DFT results

(11-20) AlCu surface [P-6m2], 11.0 Å film by PET-OMAD-S (machine-learned potential) -> specific surface energy 1.2 J m⁻²
(110) rock-salt zirconium nitride surface, 11.4 Å film by rev-vdW-DF2 (remark: doubtful: it includes the strain energy of another functional's geometry) -> specific surface energy 2.9 J m⁻²